When MnP-type NiSi is calculated with DFT (r2SCAN), the Δa/a$_{0}$ in percent at a ΔV/V$_{0}$ of 1% is 0.36, the per cent change in b-axis length for a unit-cell volume change of 1 per cent is 0.17 and the per cent change in c-axis length for a unit-cell volume change of 1 per cent is 0.48.

We ran DFT (r2SCAN) on Ba3GeO4 in Pmn21 and found that its Δa/a$_{0}$ in percent at a ΔV/V$_{0}$ of 1% is 0.88, its per cent change in b-axis length for a unit-cell volume change of 1 per cent is 0.06 and its per cent change in c-axis length for a unit-cell volume change of 1 per cent is 0.06.

We ran r2SCAN+rVV10 on Er$_{5}$Sb$_{3}$ in P6$_{3}$/mcm and found that its Δa/a$_{0}$ in percent at a ΔV/V$_{0}$ of 1% is 0.29 and its per cent change in c-axis length for a unit-cell volume change of 1 per cent is 0.42.

We ran r2SCAN+rVV10 on YAg$_{3}$Te$_{3}$ in R-3 and found that its Δa/a$_{0}$ in percent at a ΔV/V$_{0}$ of 1% is 0.36 and its per cent change in c-axis length for a unit-cell volume change of 1 per cent is 0.29.